Al3As4Ga5Sb4 [Amm2], uniaxial strain ∥ [100]: +1.5%
functional: HSE06 hybrid DFT
calculated band gap: 0.84 eV

Ba2O3Sc [Immm], uniaxial strain ∥ [001]: +1.5%
functional: HSE06 hybrid DFT
calculated band gap: 0.00 eV

Ga5P3Sb2 [R3m]
functional: HSE06 hybrid DFT
calculated band gap: 0.40 eV

AlCoIrTi [F-43m]
functional: HSE06 hybrid DFT
calculated band gap: 0.00 eV

Ge5Si3 [R3m], +2.4% uniaxial strain along [11-20]
functional: DFT-LDA
calculated band gap: 0.30 eV

Mo2S7SeW2 [P3m1], (0001) in-plane biaxial strain of +0.75%
functional: DFT-LDA
calculated band gap: 0.53 eV

PoSe8Te3 [C2]
functional: r2SCAN meta-GGA
calculated band gap: 0.78 eV

Bi2N [R-3m]
functional: HSE06+D3(BJ)
calculated band gap: 0.00 eV

Pt2ScZn [Fmmm]
functional: HSE06 hybrid DFT
calculated band gap: 0.00 eV

KNa2O4V [I-42m], external pressure of 5 GPa
functional: DD-PBE0
calculated band gap: 7.59 eV

CrB-type YSi [Cmcm], +3% biaxial strain in the (100) plane
functional: HSE06 hybrid DFT
calculated band gap: 0.00 eV
measured: unstrained YSi (Cmcm): band gap 0 eV (metallic, no gap)

AlRuW [I4mm]
functional: HSE06 hybrid DFT
calculated band gap: 0.00 eV